Compound, Space group, System, Theory, Remark, Result
Zr5SnGe2, Fmmm, "Zn substituting for Sn, 1 in 4", WC, -, "near-Fermi-level density of states (DOS, window half-width ≈ 0.4 eV) 1.014 states/eV per atom"
SrPdAgGe2, I-4m2, "Co substituting for Pd, 1 in 5", GGA-PBEsol, -, "near-Fermi-level density of states (DOS, window half-width ≈ 0.4 eV) 0.501 states/eV per atom; DOS spin polarization near E_F -4.27 %; net magnetic moment of the simulation cell (spin only) 0.514 μB; maximum local spin moment 0.563 μB"
Co₃NiP₄, "Pm, monoclinic", "neutral P vacancy (V_P) (next to 4 Co and 2 Ni), 32-site supercell", r²SCAN, -, "near-Fermi-level density of states (DOS, window half-width ≈ 0.4 eV) 0.453 states/eV per atom"
Zr₅Sn₃C, "P6₃/mcm, hexagonal", "neutral Zr vacancy (V_Zr) (17-fold site), 36-site supercell", HSE06, "doubtful: the average over energy may be far from the value at the Fermi level itself, and can even change the other way", "near-Fermi-level density of states (DOS, window half-width ≈ 0.4 eV) 0.454 states/eV per atom"
Zr₂Ti₂VN₅, "R3̄m, rhombohedral", "neutral Ti vacancy (Vac_Ti), 40-site supercell", r²SCAN, -, "near-Fermi-level density of states (DOS, window half-width ≈ 0.4 eV) 0.391 states/eV per atom"
Sc₃InO₂, "Pmmn, orthorhombic", -, HISS+SOC, -, "near-Fermi-level density of states (DOS, window half-width ≈ 0.4 eV) 0.228 states/eV per atom"
Mn₂FePdNi₈, "Amm2, orthorhombic", "neutral interstitial H (Hᵢ), 24-site supercell", r²SCAN, -, "near-Fermi-level density of states (DOS, window half-width ≈ 0.4 eV) 0.502 states/eV per atom; DOS spin polarization near E_F -39.56 %; net magnetic moment of the simulation cell (spin only) 32.83 μB; maximum local spin moment 3.761 μB"
Mg₂Rh₃Ge₂, "R3̄m, rhombohedral", "neutral Mg-on-Ge antisite defect (Mg_Ge), 28-site supercell", r2SCAN-L, -, "near-Fermi-level density of states (DOS, window half-width ≈ 0.4 eV) 0.427 states/eV per atom"